Simulation summary

GW (G₀W₀@PBE) predicts that hexagonal InS (P63/mmc) has a theoretical E_g of 1.5 eV. Experiment gives InS (orthorhombic, Pnnm) a band gap of 1.9 eV.
LDA gives orthorhombic AgMo (Cmmm) a D(E) averaged from about 0.2 eV below to about 0.2 eV above E_F of 0.671 states/eV per atom and a mean carrier speed at the Fermi energy of 5.654 10⁵ m/s.
revPBE predicts that cubic FeLaSe3 (Pm-3m) has a D(E) averaged from about 0.2 eV below to about 0.2 eV above E_F of 0.957 states/eV per atom, a degree of spin polarisation around E_F of -70.13 % and a largest local magnetic moment (spin contribution) of 2.558 μ_B.
r2SCAN gives tetragonal AsNaZn (P4/nmm) a theoretical E_g of 0.9 eV.